formula	symmetry	system	method	remark	result
CoPtAl$_{2}$	#4	-1.5% uniaxial deformation along [100]	DFT-PBEsol	-	longest Co–neighbour distance in the first coordination sphere 2.938 Å; mean transverse normal strain 0.463 %
Pt$_{5}$Ni$_{2}$	#139	-	MS-PBEl	-	density of states within about 0.2 eV of the Fermi energy 1.329 states/eV per atom; spin polarization around the Fermi energy -6.15 %; highest spin moment of any atom 0.796 μB
Hg$_{2}$Sn$_{2}$AsSb$_{3}$	#8	-	DFT-PBEsol	-	ΔE$_{f}$ 0.07 eV/atom
LaSm$_{3}$N$_{4}$	#221	-2.4% uniaxial deformation along [110]	DFT-PBEsol	-	D$_{calc}$ 8.428 g/cm³; average nearest-neighbor distance ⟨d$_{NN}$⟩ 2.504 Å; d$_{min}$(Sm–first shell) 2.504 Å; longest Sm–neighbour distance in the first coordination sphere 2.538 Å; mean transverse normal strain 0.628 %
NaLaTi2O6	R3	-	SevenNet-0+D3(BJ) (machine-learned potential)	doubtful: the cell is unstable against strain in DFT	C11 255.5 GPa; C12 133.9 GPa; C13 76.38 GPa; C33 198.2 GPa; C44 -38.57 GPa
tetragonal Nb$_{5}$Ge$_{3}$	-	+1% biaxial strain parallel to (100), zero out-of-plane strain	PET-MAD-S 1.6 (machine-learned potential)	-	energy difference ΔE with respect to the unstrained lattice 4.233 meV/atom; mean in-plane stress (negative in compression) 3.985 GPa
Ag$_{2}$HgGeSe$_{4}$	#31	+1% equibiaxial strain in (001)	DFT-r2SCAN	-	volume per atom 26.9 Å³ per atom
RbErS$_{2}$	#166	-	SOGGA	-	highest spin moment of any atom 2.715 μB
Ir$_{7}$In	#225	-	DFT (LDA)	-	ΔE$_{f}$ 0.04 eV/atom
YRh$_{3}$B$_{2}$	#191	-	r2SCAN+rVV10	doubtful: it includes the strain energy of another functional's geometry	ΔE$_{f}$ -0.77 eV/atom
Pt2Al3	P-3m1	-1.2% uniaxial strain along [0001]	DFT (LDA)	-	density of states within about 0.2 eV of the Fermi energy 0.174 states/eV per atom; energy difference ΔE with respect to the unstrained lattice 1.984 meV/atom; axial stress under uniaxial loading (tensile positive) -3.397 GPa
Ca2CdSeO6	Fm-3m	-	DFT-HSE06	-	computed minimum direct band gap 2.648 eV
Be$_{2}$Zn$_{3}$S$_{5}$	#160	pressure: 10 GPa	DD-r2SCANH	-	computed VBM–CBM gap 3.96 eV
Mg$_{2}$Zn$_{3}$S$_{2}$Te$_{3}$	#160	-	WC	doubtful: it includes the strain energy of another functional's geometry	ΔE$_{f}$ -0.64 eV/atom
TaAg2Al5	I4/mmm	-	DFT-PBEsol	-	C33 128.1 GPa; C44 58.05 GPa; Poisson's ratio (Hill) 0.281; polycrystalline longitudinal elastic wave velocity v$_{l}$ 5.157 km s⁻¹; aggregate shear-wave velocity V$_{S}$ 2.847 km s⁻¹; Debye temperature (elastic) 374.4 K
MnCo5Tl6	Cmmm	-	DFT-HSE06	doubtful	volume per atom 20.3 Å³ per atom
Ta3SnO8	P2	-	PET-OMat-S (machine-learned potential)	-	bulk modulus K 131 GPa
Sr$_{3}$NiN$_{2}$O	#123	-	CHGNet 0.3.0 (machine-learned potential)	-	volume per atom 18.3 Å³ per atom
C$_{28}$H$_{30}$O$_{2}$S$_{2}$	#2	-	HSE06+D3(BJ)	doubtful: the cell isn't fully relaxed	lowest Γ-point phonon frequency excluding acoustic modes (imaginary reported as negative) 27.24 cm-1
TiNbNi$_{2}$Zn$_{2}$	#164	-0.75% equibiaxial strain in (0001)	SevenNet-l3i5 (machine-learned potential)	-	energy difference ΔE with respect to the unstrained lattice 1.303 meV/atom; mean in-plane stress (negative in compression) -1.963 GPa
RbCrVCl$_{6}$	#163	+1% equibiaxial strain in (0001)	DFT-PBEsol	-	highest spin moment of any atom 2.936 μB; energy difference ΔE with respect to the unstrained lattice 0.898 meV/atom; mean in-plane stress (negative in compression) 0.543 GPa
Ba$_{2}$SrGaO	#123	-	MACE-MPA-0 (machine-learned potential)	-	C44 25.19 GPa; Poisson's ratio (Hill) 0.241; polycrystalline longitudinal elastic wave velocity v$_{l}$ 3.524 km s⁻¹; aggregate shear-wave velocity V$_{S}$ 2.059 km s⁻¹; Debye temperature (elastic) 216.2 K
MnTiF6	Fm-3m	-0.5% biaxial strain in the (111) plane	DD-r2SCANH	-	highest spin moment of any atom 4.681 μB
Zn$_{5}$CuSiO$_{8}$	#71	-	WC	-	density of states within about 0.4 eV of the Fermi energy 0.149 states/eV per atom; highest spin moment of any atom 0.000 μB